Calculated properties

r2SCAN meta-GGA gives TiNb4C4 [I4/m] a ΔHf of -0.73 eV per atom. r2SCAN meta-GGA gives Co2AlGe2 [P-3m1] a ΔHf of -0.18 eV per atom. r2SCAN meta-GGA predicts that SrAl2O4 [P63] has a ΔHf of -3.32 eV per atom. As measured, SrAl2O4 (P21) has a formation enthalpy of -554.98 kcal/mol (298 K). r2SCAN meta-GGA gives AgCu2SbTe4 [I-42m] a ΔHf of -0.08 eV per atom. DFT (PBEsol) gives Ti3C2Sb [P63/mmc] a ΔHf of -0.83 eV per atom. r2SCAN meta-GGA predicts that MgCu4Sb [F-43m] has a ΔHf of -0.05 eV per atom. r2SCAN meta-GGA predicts that TiTaAlC [P-3m1] has a ΔHf of -0.70 eV per atom. r2SCAN+rVV10 predicts that Pb4SnTe5 [R-3m] has a ΔHf of -0.45 eV per atom.